compound; symmetry; method; result
boron monoselenide; R3m; r2SCAN+rVV10; "band-gap shift per unit pressure -172 meV/GPa; calculated slope of Eg versus the natural logarithm of volume 5.14 eV; bulk modulus of elasticity 30.0 GPa"
Cu9Au2Zn; P4/mmm; r2SCAN; "ε2^inter(3 eV) 6.7; ε2^inter(5 eV) 5.7"
Zr4ZnAlN2; P-6m2; r2SCAN; "G 93.4 GPa; modulus of elasticity 231 GPa; Poisson's ratio ν 0.23; crystallographic density Dx 6.17 g cm⁻³; bulk modulus of elasticity 144 GPa; universal anisotropy index A^U 0.08"
Y2Co3ZnGe4; P-4m2; r2SCAN; "Co–Ge nearest-neighbor distance 2.29 Å; Zn–Ge nearest-neighbor distance 2.51 Å; Y–Ge nearest-neighbor distance 3.07 Å"